DFT results

Compound & Space group & Case & Method & Remark & Result \\
\hline
polar o-ZrO$_2$ with 6.25% of the cations replaced by Ge & - & film constrained in plane to the (111) net of the polar phase, biaxially strained by +2%, own lowest-energy orientation, alloy modeled by one Zr$_{30}$Ge$_2$O$_{64}$ SQS & r2SCAN+rVV10 & the best-oriented polar phase is strongly distorted & effective CN of Ge 5.5; mean bond length around Ge 1.915 angstrom; effective CN of Zr 6.3; mean bond length around Zr 2.136 angstrom; effective CN of O 3.1; mean bond length around O 2.116 angstrom \\
gas-phase reaction TiEt4 + H2S → TiEt3(SH) + C2H6 & - & - & r2SCAN-D4//PBE0-D3(BJ) & not checked against measurements & 298 K reaction enthalpy -147.4 kJ mol⁻¹ \\
diamond cubic silicon & Fd-3m & Ru interstitial, charge -1, spin 1/2, about D2d symmetry, nucleus: Si with 4 Si at 2.35 to 2.38 Å and 1 Ru at 2.68 Å, 2.68 Å from the atom with the most spin, mean of 2 alike & HSE06 & the isotropic part lacks core polarization & weakest principal silicon-29 hyperfine coupling -6.20 MHz; middle principal silicon-29 HFC value by magnitude -6.46 MHz; largest-magnitude principal value of the ²⁹Si hyperfine tensor -7.11 MHz \\
gas-phase dissociation BH2(OiPr)⁺ → BH(OiPr) + H⁺ & - & - & ωB97M-V//ωB97X-D3(BJ) & not checked against measurements & ΔE of dissociation at 0 K 7.96 eV \\
the gas-phase ligand exchange Ru(dmpd)2 + AlH3 → RuH(dmpd) + AlH2(dmpd) & - & dmpd: 2,4-dimethylpentadienyl & r2SCAN-D4//ωB97X-D3(BJ) & not checked against measurements; one step's saddle wasn't found in DFT & enthalpy of the singlet transition state for step 1 of 2 relative to the separated reactants at 298 K 11.4 kJ mol⁻¹ \\
amorphous HfO2 on amorphous In3GaZn2O8 & - & model's only O atom bonded to three Ga and one Zn in the amorphous In3GaZn2O8 in a stack & PBEsol on HSE06 geometries & atoms' shifts narrowly missed their lab check; one small model of the interface & initial-state O 1s binding energy minus the mean value inside amorphous In$_3$GaZn$_2$O$_8$ 0.43 eV \\
a-InGaZnO$_4$ (low density, 5.24 g/cc) & - & O atom (neighbours Ga at 1.84 Å (which has 4 O), Zn at 1.88 Å (3 O), In at 2.15 Å (5 O); 2.98 Å from the defect) at an O vacancy (charge +2; the missing O was bonded to 1 In, 1 Ga and 1 Zn; nearest metals In at 2.2 Å, Zn at 2.2 Å, Ga at 2.8 Å, Zn at 3.1 Å and In at 3.5 Å) & LAK with a full core hole on r2SCAN geometries & such values missed their lab check; a learned potential made the glass; includes a lasting rearrangement of the glass & O K-edge XAS onset shift vs. the same atom in the defect-free structure 0.16 eV; shift in the center of gravity of the O K-edge absorption relative to the same atom without the defect 0.07 eV \\
acid ionization C$_2$H$_6$NO$_2$⁺(aq) ⇌ H⁺(aq) + C$_2$H$_5$NO$_2$(aq) & - & ligand, in any protonation state: glycinate & PBE0-D3(BJ)/SMD//B3LYP-D4 with 12 explicit outer waters & the method's mean absolute error on like measurements is 1.6 log units; a structure keeps a stray imaginary mode & acid dissociation exponent at 25 °C 0.4 \\
SiMeCl3 adsorbed on Ir(111), with a quarter layer of O in fcc hollows (2×2) & - & molecular adsorption, coverage 0.98 nm⁻² & r2SCAN+rVV10 & at best metastable, as a reacted form is lower in r2SCAN+rVV10 & E$_{def}$,surf 0.04 eV; energy cost of distorting the adsorbate from its free geometry to its adsorbed geometry 0.06 eV; adsorbate-surface interaction energy relative to the deformed fragments -0.87 eV; nonlocal correlation contribution to the adsorption energy (dispersion) -0.50 eV \\
gaseous [NiCl2]2 & - & - & ωB97M-V//PBE0-D3(BJ) & spin-contaminated; a ground state's spin is unsure & energy of the quintet relative to the singlet 1.3 kJ/mol \\
wurtzite aluminum nitride & - & antisite N on the Al sublattice, charge -3, spin 1/2, about C1 symmetry, nucleus: Al with 5 N at 1.83 to 2.17 Å, 1.97 Å from the atom with the most spin & HSE06 & the isotropic part lacks core polarization & ²⁷Al Fermi contact coupling A$_{iso}$ -13.5 MHz; axial hyperfine coupling constant b of ²⁷Al with A∥ = a + 2b 0.48 MHz \\
amorphous Al$_2$O$_3$ with 7.2 OH groups/nm² & - & surface O atom (bonded to 2 Al; 4.9 Å below the adsorbate-free surface's top heavy atom) beside reacted MoF6 (split into F5MoO (with O from the slab, with no bond to the surface) and F (on Al)), θ = 0.90 nm⁻² & HSE06 ΔSCF on r2SCAN+rVV10 geometries & its lab check passed, but had no case like this; one small patch, and a learned potential made the glass; the surface is metastable, as it has a lower form; includes a rearrangement of the slab; other products may be lower & O 1s BE (vs. E$_{vac}$ of the adsorbate-free surface, one-point calibration to experiment) 534.45 eV; XPS chemical shift of O 1s from the substrate component -1.54 eV \\